Calculated properties

a-InGaZnO4 (cooling rate 3 K/ps), Zn atom (bonded to 4 O; 3.89 Å from the defect) at an O vacancy holding one H (charge +1; as H on metal; the missing O was bonded to 2 In and 2 Zn; nearest metals Zn at 1.9 Å, In at 2.0 Å, Zn at 2.3 Å, In at 2.4 Å and Ga at 3.4 Å) by HSE06 on r²SCAN geometries (remark: such values missed their lab check; a learned potential made the glass) → ⁶⁷Zn NMR quadrupolar coupling parameter C_Q -25.0 MHz
monoclinic hafnium dioxide (space group P21/c), Sc_Hf–In_Hf complex, charge -1, spin 1/2, about C1 symmetry, nucleus: Sc with 7 O at 2.09 to 2.26 Å, part of the defect, 2.1 Å from the atom with the most spin by HSE06 (remark: not checked against measurements; a lower, rearranged state exists) → e²qQ/h of ⁴⁵Sc -14.1 MHz, asymmetry parameter of the electric-field-gradient (EFG) tensor 0.75
germanium dangling bond with three silicon neighbors near the interface between SiO2 and relaxed Si0.75Ge0.25(001), 0.5 Å into the Si0.75Ge0.25 from interface 2, total charge 0, reaction: Ge• + H2O → Ge-OH + H by RPBE (remark: one path at one site in one model; the released atom ends up bonded, not free; not checked against measurements) → ETS − EFS 0.58 eV
gas-phase ion-pair formation e⁻ + ScCl3(NMe3) → ScCl3⁻ + NMe3⁺ + e⁻ by B2GP-PLYP-D3(BJ)//ωB97X-D3(BJ) (remark: not checked against measurements) → thermochemical threshold at 0 K 7.89 eV
HI on Al/Cu-terminated η2-CuAl(001) (axis setting b < c < a) by rev-vdW-DF2 (remark: this method missed its lab check; some starts fell apart, so it may be short-lived) → adsorption energy ΔE_ads (exothermic negative) -0.38 eV
ZB indium(III) phosphide, Ta_In defect, net magnetization 0 μB (q = +2), 1 μB (q = +1) by r2SCAN (remark: this method missed its lab check) → (+/2+) defect level above the top of the valence band 0.40 eV, (+/2+) defect level below the bottom of the conduction band 0.63 eV
amorphous InGaZnO_x (In/Ga/Zn molar ratio 1/2/1), O atom (bonded to 2 Ga and 1 Zn; 3.21 Å from the defect) at an O vacancy holding two H (charge +2; as one H on metal and a hydroxyl; the missing O was bonded to 2 Ga and 1 Zn; nearest metals Ga at 1.6 Å, Zn at 2.7 Å, Ga at 2.8 Å, Ga at 2.8 Å and Ga at 3.1 Å) by HSE06 on r²SCAN geometries (remark: such values missed their lab check; a learned potential made the glass) → ¹⁷O quadrupole coupling C_Q (eQV_zz/h) 5.87 MHz
the gas-phase abstraction Ti(CH3CH(CH3)O)4 + H → Ti(CH3CH(CH2)O)(CH3CH(CH3)O)3 + H2 by ωB97X-D3(BJ) → activation entropy ΔS‡ at 298 K and 1 bar for the doublet pathway from isolated reactants -95.9 J/(mol K), change in zero-point energy on going from the free reactants to the doublet transition state -6.2 kJ mol⁻¹
RuAl (CsCl-type) Σ9[1-10](221) STGB with Co on Al sites, solute concentration per unit boundary area: 3.75 nm⁻² by r²SCAN + Landauer transport (remark: this method missed its lab check on pure metals' clean boundaries; what a magnetic solute adds depends strongly on the functional; may not be converged) → excess specific resistance relative to the clean boundary 0.367 fΩ m², ASR (area-specific resistance) 1.22 fΩ m², average reflection probability R 62.6 %, area-normalized Landauer conductance 0.5145 ×10¹⁵ S/m²
AlN(10-10) with one NH2 on each surface Al atom and one H on each surface N atom, N atom (in C9H17N2Zr; bonded to 2 C and Zr; accepting an H bond from N; one of 2 alike) of the adsorbed product of the step N-H* + ZrCp(NMe2)3 → N-Zr(C5H5)(NMe2)2* + HNMe2, adsorption density 1.08 nm⁻² by r²SCAN ΔSCF on r²SCAN+rVV10 geometries (remark: not checked against measurements; the product may have lower forms) → N 1s core-level binding-energy shift relative to N bonded to 2 C and Zr in gaseous ZrCp(NMe2)3, averaged over 3 such atoms -1.51 eV, initial-state part of the N 1s shift (relative to N bonded to 2 C and Zr in gaseous ZrCp(NMe2)3, a mean over 3 such atoms) -0.65 eV, final-state (screening) part of the N 1s shift (relative to N bonded to 2 C and Zr in gaseous ZrCp(NMe2)3, a mean over 3 such atoms) -0.86 eV
amorphous gallium zinc oxide with an atomic Ga:Zn ratio of 1:1, O atom (bonded to 1 Ga and 3 Zn; 3.74 Å from the defect) at interstitial H (charge -1; as a hydroxyl; nearest metals Zn at 2.4 Å, Zn at 2.5 Å, Ga at 2.6 Å, Ga at 2.7 Å and Zn at 2.7 Å) by r2SCAN (remark: such values missed their lab check; a learned potential made the glass; metals trap two of the electrons; includes a lasting rearrangement of the glass; the sign means little, as η is near 1) → ¹⁷O quadrupole coupling C_Q (eQV_zz/h) 2.48 MHz, EFG tensor asymmetry 0.94
breakdown of CCCHCHCC already adsorbed on Si/Ti-terminated Ti5Si3(0001) into CHCHCC* and C2* by rev-vdW-DF2 (remark: this method missed its lab check; the program warned about an electronic state) → reaction barrier measured from the adsorbed reactant 1.09 eV
hydrogen-terminated germanium (111) surface with a single hydrogen atom on every outermost germanium atom, ordered monolayer of the alkene C6H12 (Ge-H* + R-CH=CH2 → Ge-CH2CH2R*, R = butyl), grafting density 3.61 molecules/nm², 1 per simulation cell by rev-vdW-DF2 → number of gauche defects in the tails 0 per cell, average number of bonds anchoring the adsorbate to the surface 1 per molecule, bond distance between the adsorbate C and the surface Ge 2.01 Å
amorphous InGaZnO4 with an amorphous SiO2 overlayer (model #2), Al on Ga's site with added H (charge +1; 6.3 Å into the amorphous InGaZnO4 from the interface; nearest its centre are O at 1.1 Å, H at 1.3 Å and Al at 1.3 Å) in a stack by PBEsol on HSE06 geometries (remark: atoms' shifts narrowly missed their lab check; one small model of the interface; includes a wider rearrangement of the stack) → initial-state Ga 2p binding energy shift due to the defect, for a single atom 3.5 Å from the defect centre 0.32 eV, initial-state Zn 2p binding energy shift due to the defect, for a single atom 3.7 Å from the defect centre 0.34 eV, initial-state Ga 2p binding energy shift due to the defect, for a single atom 3.8 Å from the defect centre 0.02 eV, initial-state Zn 2p binding energy shift due to the defect, for a single atom 4.3 Å from the defect centre 0.04 eV
amorphous gallium zinc oxide with an atomic Ga:Zn ratio of 1:5, Zn atom (bonded to 4 O; to 3 O without the defect; 3.91 Å from the defect) at an O vacancy holding two H (charge 0; as two H on metals; the missing O was bonded to 1 Ga and 3 Zn; nearest metals Zn at 1.6 Å, Ga at 2.0 Å, Zn at 2.2 Å, Zn at 2.3 Å and Ga at 3.3 Å) by r2SCAN (remark: not checked against measurements; a learned potential made the glass; with the core hole its sign may differ) → initial-state Zn 1s core-level binding energy shift relative to the Zn average in the defect-free film 0.56 eV, Zn 1s BE shift (initial state only, same atom, defective minus pristine) -0.12 eV
Ag(111) biaxially stretched by 1.5% by r²SCAN+rVV10 → E_vac − EF 4.5 eV